| formula | space group | system | method | remark | result |
|---|---|---|---|---|---|
| Si(OH)(OtBu)3 adsorbed on α-cristobalite SiO2(101) with 4.9 single silanols per nm² | - | coverage 0.61 per nm², intact | HSE06-D3//r2SCAN+rVV10 | the same calculation in r2SCAN+rVV10 missed its lab check | adsorption energy (negative if bound) -1.59 eV |
| initially clean Mo(110) after adsorption of 10.7 F atoms per nm² | - | reaction HF(g) → F(surface) + 1/2 H2(g), 0.84 nm² cell | RPBE//r2SCAN+rVV10 | r2SCAN+rVV10 missed its lab check | mean reaction energy (from zero up to this coverage) -0.94 eV |
| reaction Ni(dmap)2* → Ni(CH3N(CH3)CHCH(CH3)O)(dmap)* + H* on Ni/Si-terminated NiSi(111) | - | dmap: 1-dimethylamino-2-propoxide | r2SCAN+rVV10//rev-vdW-DF2 | the same calculation in rev-vdW-DF2 missed its lab check; the surface itself rearranges; DFT didn't follow the whole path | activation barrier from the adsorbed reactant 2.32 eV; energy of the transition state relative to the gas-phase reactant -0.69 eV |
| solid Ni(C7H14NS2)2 (C7H14NS2 has SMILES CCCCN(CC)C(=S)[S-]) | - | molecular crystal, space group P21/c, 2 formula units per primitive cell | r2SCAN-D4//rev-vdW-DF2 | the same calculation in rev-vdW-DF2 missed its lab check on differences between like compounds; melting and decomposition are ignored; this method overstates metal-organics' vapor pressures, on average over tenfold; a very soft mode may overstate the entropy and pressure | log10 of the vapor pressure in Pa (25 °C) -9.2; log10 of the vapor pressure in Pa (200 °C) 1.9; log10 of the vapor pressure in Pa (250 °C) 3.7; log10 of the vapor pressure in Pa (300 °C) 5.2; sublimation temperature at a vapor pressure of 1 Torr 479 K |
| bare copper(111) | - | tricarbonyl(trimethylenemethane)ruthenium adsorbed on a full inhibitor layer of 2,2,6,6-tetramethyl-3,5-heptanedione (enol) (bound by Hthd → C11H19O2* + ½ H2; 1.3 per nm²), less one molecule per cell,, 1.48 nm² cell | rev-vdW-DF2//r2SCAN+rVV10 | not checked against measurements; the inhibitors move aside, over an unknown barrier | molecular adsorption energy (negative if bound) -0.68 eV |
| Si(100)-(2×1), with one OH and one H on each dimer, and every OH on the same side of the row | - | C atom (in CO2; bonded to 2 O, and to Si of the surface) of reacted CO2 (inserted into a surface Si-Si bond), coverage 0.85 per nm² | r2SCAN+rVV10 | other products may be lower | shortest bond length C-O 1.21 Å; longest bond length C-O 1.36 Å; bond length C-Si (to the surface) 1.93 Å; height above the adsorbate-free surface's top heavy atom -0.3 Å |
| bare TiN(100) | - | reaction HfCl4 → HfCl3* + Cl* at a full inhibitor layer of ethanol (bound by EtOH → C2H5O* + ½ H2; 6.7 per nm²), less one molecule per cell,, 1.78 nm² cell, gas at 10 Pa | transition-state theory on rev-vdW-DF2//r2SCAN+rVV10 | not checked against measurements; from a constrained structure, not a true saddle; the rate leaves out the wait in a deeper state, so may be far too fast; the top may be a constrained point on the way into the layer; with estimated vibrations | log10 of the rate constant of the reaction from the adsorbed state in s⁻¹ (250 °C) 9.1 |
| reaction Mo((CH3)3CN)2(N(CH3)2)2* → Mo((CH3)3CN)(N(CH3)2)2* + (CH3)3CN* on Si-terminated Mo3Si(110) | - | - | rev-vdW-DF2 | the barrier may be far too high, as the path may not begin at the reactant's lowest pose | Mo-N distance in the transition state (breaking bond) 2.79 Å; magnitude of the transition state's imaginary frequency (rigid slab) 85 cm-1; net Bader charge on the adsorbate in the transition state -1.84 e; zero-point correction to the forward barrier -0.02 eV |
| bare monoclinic HfO2(-111) | - | C atom (in C9H17HfN2; bonded to 3 H and N; one of 4 alike) of the adsorbed product of the step HfCp(NMe2)3 → Hf(C5H5)(NMe2)2* + NMe2*, coverage 0.76 per nm² | r2SCAN ΔSCF on r2SCAN+rVV10 geometries | not checked against measurements; the product may have lower forms | core-level C 1s binding-energy shift (relative to C bonded to 3 H and N in gaseous HfCp(NMe2)3) 0.00 eV; initial-state part of the C 1s shift (relative to C bonded to 3 H and N in gaseous HfCp(NMe2)3) 1.04 eV; final-state (screening) part of the C 1s shift (relative to C bonded to 3 H and N in gaseous HfCp(NMe2)3) -1.04 eV |
| the reaction Al(C2H5)3* → Al(C2H5)2* + C2H5* on Al-terminated θ-CuAl2(001) precovered with 2.2 dmap per nm² | - | 1.83 nm² cell, dmap: 1-dimethylamino-2-propoxide | rev-vdW-DF2 | this method missed its lab check on clean surfaces' barriers; the surface itself rearranges; it may split as it lands; the layer rearranges into a higher form than its reference, and a lower one may exist | activation barrier from the adsorbed reactant 0.99 eV |
| dissociative electron ionisation of an isolated SnH2(CF3) molecule into SnH(CF3)⁺, atomic hydrogen and 2 outgoing electrons | - | - | B2GP-PLYP-D3(BJ)//ωB97X-D3(BJ) | not checked against measurements | thermochemical threshold energy at 0 K 10.79 eV |
| chlorine interstitial in an amorphous Al2O3 capacitor stack with Mo(110) electrodes | - | 2.6 Å from the electrode's outer plane at interface 1, 8.9×10¹³ per cm² | r2SCAN | one site in one model | number of Bader electrons that the electrode gains from the defect -0.48; length of the Cl atom's shortest bond, to Al 2.34 Å; Bader charge of the Cl atom -0.78 e |
| dissociation of adsorbed SiCl2 into adsorbed SiCl and Cl on CO-precovered Rh(111) (7.9 CO per nm²) | - | 1.01 nm² cell | rev-vdW-DF2 | this method missed its lab check on clean surfaces' barriers; any barrier to entering the layer is left out | energy of the transition state relative to the gas-phase reactant -2.44 eV |
| gaseous HCl | - | name: hydrogen chloride | ωB97M-V//ωB97X-D3(BJ) | not checked against measurements; the ion is at best metastable | adiabatic electron affinity (the anion is in loosely held pieces) -0.62 eV; anion vertical detachment energy (the anion is in loosely held pieces) 2.23 eV |
| electron-attachment-induced cleavage of vapor-phase MnH(CO) into neutral Mn(CO) and the atomic hydrogen anion | - | - | r2SCAN-D4//ωB97X-D3(BJ) | not checked against measurements; a ligand is only loosely held, with no true bond | thermochemical threshold energy at 0 K 2.47 eV |
| 4-layer stack of BN in Ab Ca Ab Ba stacking | - | sites lettered from the bottom, anions in capitals | LDA | not checked against measurements | spacing between the facing atomic planes of layers 1 and 2 (from the bottom) 3.224 Å; spacing between the facing atomic planes of layers 2 and 3 (from the bottom) 3.230 Å; spacing between the facing atomic planes of layers 3 and 4 (from the bottom) 3.253 Å |
| one F atom replacing one O atom in amorphous In-Ga-Zn oxide (In:Ga:Zn atomic ratio 1:2:1) | - | Fermi level at the conduction band minimum, against ½F2 and ½O2 | HSE06 (relaxed in HSE06) | a learned potential made the glass; not checked against measurements | standard deviation over sites of the formation energy (charge +1) 0.27 eV |
| the gas-phase reaction Ti(nPr)Cl3 → TiHCl3 + propene | - | - | ωB97M-V//PBE0-D3(BJ) | not checked against measurements; the saddle lies below the separated products | activation enthalpy at 298 K (one step) 123.0 kJ/mol; Gibbs energy of activation at 298 K and 1 bar (one step) 126 kJ/mol; Gibbs energy of activation at 500 K and 1 bar (one step) 127 kJ/mol; Gibbs energy of activation at 700 K and 1 bar (one step) 128 kJ/mol |
| second intermediate in the aqueous cleavage of the Si-Si bond of SiH(OSiH3)2-SiH3 (a cluster model of silicon's native oxide) by OH⁻ | - | 3 further explicit waters, etchant at 1 mol/L, associative path; at this point: with the bond broken and a new group on the center | B3LYP-D4/C-PCM | - | Si-Si distance (bond to the leaving group) 4.466 Å |
| hydroxylated α-Al2O3(0001), with 15.3 bridging OH per nm² | - | Cl atom (bonded to Ti; accepting an H bond from O; one of 4 alike) of intact adsorbed TiCl4, coverage 0.73 per nm² | HSE06 ΔSCF on r2SCAN+rVV10 geometries | not checked against measurements | core-level Cl 2p3/2 binding-energy shift (relative to Cl bonded to Ti in gaseous TiCl4) -4.19 eV |
| gas-phase reaction e + SO2(OH) → OH⁺ + SO2 + 2e | - | - | CCSD(T)//ωB97X-D3(BJ) | not checked against measurements | thermochemical threshold energy at 0 K 13.99 eV |
| gaseous RuF(CO)2 | - | name: dicarbonylfluororuthenium | r2SCAN-D4//ωB97X-D3(BJ) | not checked against measurements; a ground state's spin is unsure | adiabatic ionization energy 9.28 eV |
| P/N co-substituted anatase TiO2 with 2 P on the Ti sublattice and 2 N on the O sublattice per 8 f.u. | - | lowest arrangement found, stress-free, space group P21, the ideal anatase cell's axes a ≤ b | LDA | not checked against measurements | lattice constant a 3.689 Å; lattice constant b 3.689 Å; lattice constant c 9.786 Å; volume per formula unit 33.11 Å³; largest deviation of a cell angle from 90° 4.1 degrees |
| gaseous RuI(CO) | - | name: carbonyliodoruthenium | ωB97M-V without VV10//ωB97X-D3(BJ) | a ground state's spin is unsure | dipole moment 3.60 D |
| SiH2 adsorbed on Si/Ti-terminated C54-TiSi2(131) (axes a < b < c) | - | - | rev-vdW-DF2 | - | net Bader charge on the adsorbate -0.36 e; work function change on adsorption (one adsorbate per 1.11 nm²) 0.10 eV; highest harmonic wavenumber of the adsorbate 2080 cm-1 |
| bare (110)-oriented surface of rutile-structured SnO2 | - | Cl atom (bonded to Sn of the surface) of the adsorbed product of the step MoO2Cl2 → MoO2Cl* + Cl*, coverage 0.78 per nm² | r2SCAN ΔSCF on r2SCAN+rVV10 geometries | not checked against measurements; the product may have lower forms | core-level Cl 2p3/2 binding-energy shift (relative to Cl bonded to Mo in gaseous MoO2Cl2) -2.36 eV; initial-state part of the Cl 2p3/2 shift (relative to Cl bonded to Mo in gaseous MoO2Cl2) -1.18 eV; final-state (screening) part of the Cl 2p3/2 shift (relative to Cl bonded to Mo in gaseous MoO2Cl2) -1.18 eV |
| tetragonal (P42/nmc) ZrO2 with Pb on 6.25% of the cation sites and compensating vacancies on 3.12% of the O sites | - | stress-free, one quasi-random Zr30Pb2O62 cell | HSE06 | not checked against measurements; the tetragonal cell is distorted, and is tetragonal only on average | mean optical permittivity 4.80 |
| third intermediate in the aqueous cleavage of the Si-N bond of SiF3-NHSiH3 (a cluster model of silicon nitride) by OH⁻ | - | 3 further explicit waters, etchant at 1 mol/L, associative path; at this point: adduct | ωB97M-V/SMD//B3LYP-D4 | - | Si-N Wiberg bond order (bond to the leaving group) 0.35; intrinsic atomic orbital charge on the central Si 1.96 e; intrinsic atomic orbital charge on the leaving N -0.95 e; Si-O Wiberg bond order (new bond) 0.92 |
| bare AlN(10-10) | - | surface Al atom (bonded to 3 N, and to Cl of the adsorbate; 0.1 Å below the adsorbate-free surface's top heavy atom; one of 2 alike) beside intact adsorbed SiH2Cl2, coverage 1.08 per nm² | r2SCAN on r2SCAN+rVV10 geometries | at best metastable, as a reacted form is lower | Bader charge of Al (ground state) 2.37 e; Bader charge of Al (with the core hole, counting its charge) 2.57 e |
| H-covered Ge(001) 2×1 with one P atom bonded to the first atom as its dimer partner | - | reaction H* + H* → H2(g) (recombinative desorption) at neighbouring atoms of two dimers in one row (Ge-H and Ge-H), no H on P, 2.56 nm² cell | transition-state theory on HSE06-D3(BJ)//r2SCAN+rVV10 | r2SCAN+rVV10 missed its lab check on barriers | log10 of the rate constant of crossing the barrier in s⁻¹ (300 °C) -1.4; log10 of the rate constant of crossing the barrier in s⁻¹ (400 °C) 0.8; log10 of the rate constant of crossing the barrier in s⁻¹ (500 °C) 2.4 |
| CaSi (calcium monosilicide) | Cmcm | point defect Si_i, in an open site, not as a dumbbell, lowest such form found | PBEsol + dilute-defect thermodynamics | not checked against measurements | effective (Arrhenius) formation energy at 300 °C (stoichiometric crystal) 2.44 eV; effective (Arrhenius) formation energy at 300 °C (0.2 at.% excess Ca) 4.01 eV; effective (Arrhenius) formation energy at 300 °C (0.2 at.% excess Si) 1.47 eV |
| the aqueous conversion of [Zn(C2O4)(H2O)4] (octahedral, singlet, ligand bound by 2 carboxyl O) to [Zn(C2O4)(H2O)2] (tetrahedral, singlet, ligand bound by 2 carboxyl O) | - | balanced by liquid water; ligand, in any protonation state: oxalate | ωB97M-V/SMD//B3LYP-D4 with no outer waters | not checked against measurements | standard Gibbs energy change at 25 °C 22.3 kJ/mol |